loss of one Cl atom from adsorbed AlH3Cl to the Al/Ni-terminated NiAl(110) surface, leaving AlH3* and Cl* / RPBE//rev-vdW-DF2 (remark: no saddle was found on the path; the top lies below the separated reactants or products) / energy of the proposed path's top above the adsorbed reactant 0.71 eV